Within DFT-HSE06, Ba3In2PuO9 in No. 164 is found to have a theoretical least direct gap of 2.43 eV.
BaB2S4 in No. 9 was studied in DFT-HSE06, where its theoretical least direct gap equals 3.78 eV and its theoretical band gap with spin-orbit coupling equals 3.68 eV.
Within DFT-HSE06, RbMgVBr6 in No. 5 is found to have a theoretical least direct gap of 2.67 eV.
Nd4PdO7 in No. 2 was studied in DFT-r2SCAN (remark: 4f levels left out), where its theoretical least direct gap equals 1.41 eV.
Within DFT-r2SCAN, SrSO4 in No. 63 is found to have a theoretical least direct gap of 6.89 eV.
Within DFT-HSE06, Sr2MnNpS6 in No. 14 is found to have a theoretical least direct gap of 0.31 eV.
Th2O(AsO3)(AsO4) in Cm was studied in DFT-r2SCAN, where its theoretical least direct gap equals 3.89 eV and its theoretical band gap with spin-orbit coupling equals 3.79 eV.
Within DFT-r2SCAN, LiEuMo2O8 in No. 13 is found to have a theoretical least direct gap of 0.53 eV.
KNbBr6 in No. 216 was studied in DFT-HSE06, where its theoretical least direct gap equals 2.18 eV, its theoretical band gap with spin-orbit coupling equals 2.05 eV and its theoretical least direct gap with spin-orbit coupling equals 2.05 eV.
Li2CdUS4 in No. 10 was studied in DFT-HSE06, where its theoretical least direct gap equals 2.38 eV.
Rb2CdSiTe4 in No. 121 was studied in DFT-HSE06, where its theoretical least direct gap equals 2.02 eV, its theoretical band gap with spin-orbit coupling equals 1.60 eV and its theoretical least direct gap with spin-orbit coupling equals 1.95 eV.
Within DFT-HSE06, RaCaSn in No. 62 is found to have a theoretical least direct gap of 0.72 eV, a theoretical band gap with spin-orbit coupling of 0.58 eV and a theoretical least direct gap with spin-orbit coupling of 0.61 eV.
Within DFT-HSE06, Ba2BePuS5 in Cmc21 is found to have a theoretical least direct gap of 1.67 eV.
Within DFT-HSE06, Rb3WF8 in Cmc21 is found to have a theoretical least direct gap of 2.07 eV.
Within DFT-HSE06, FrYCdS3 in No. 63 is found to have a theoretical least direct gap of 3.67 eV, a theoretical band gap with spin-orbit coupling of 3.60 eV and a theoretical least direct gap with spin-orbit coupling of 3.60 eV.
Within DFT-HSE06, Sr2CuO2I in No. 166 is found to have a theoretical least direct gap of 4.11 eV, a theoretical band gap with spin-orbit coupling of 3.77 eV and a theoretical least direct gap with spin-orbit coupling of 3.99 eV.
C7H5Br2NO in No. 19 was studied in DFT-HSE06, where its theoretical least direct gap equals 4.92 eV and its theoretical band gap with spin-orbit coupling equals 4.91 eV.
Ca6AsP2Br3 in No. 12 was studied in r2SCAN+rVV10, where its theoretical least direct gap equals 2.08 eV.
Within r2SCAN+rVV10, SrUSn2S6 in No. 146 is found to have a theoretical least direct gap of 0.67 eV and a theoretical band gap with spin-orbit coupling of 0.38 eV.
Within DFT-HSE06, PbGa2Cl2F6 in No. 164 is found to have a theoretical least direct gap of 6.20 eV, a theoretical band gap with spin-orbit coupling of 5.81 eV and a theoretical least direct gap with spin-orbit coupling of 5.81 eV.
Within r2SCAN+rVV10, Tl2MnCrS4 in No. 70 is found to have a theoretical least direct gap of 0.72 eV and a theoretical band gap with spin-orbit coupling of 0.47 eV.
Within DFT-HSE06, Y3CrO6 in R-3 is found to have a theoretical least direct gap of 4.85 eV.
C16H13Br4N in No. 2 was studied in r2SCAN+rVV10, where its theoretical least direct gap equals 2.77 eV.
CsGdBeTe3 in No. 63 was studied in DFT-HSE06, where its theoretical least direct gap equals 2.09 eV and its theoretical band gap with spin-orbit coupling equals 1.78 eV.